Computed values

the gas-phase dissociation MoO2(NH2)(iPr-amd)⁻ → MoO(NH2)(iPr-amd) + O⁻, iPr-amd: N,N'-diisopropylacetamidinato by ωB97M-V//ωB97X-D3(BJ) (remark: not checked against measurements; far from the other functionals) => dissociation energy at 0 K 5.07 eV
polar dissociation of an isolated Fe(CO)(NO)2 molecule to Fe(NO)2⁻ and CO⁺ by electron impact by B2GP-PLYP-D3(BJ)//ωB97X-D3(BJ) (remark: not checked against measurements) => thermochemical threshold energy at 0 K 13.06 eV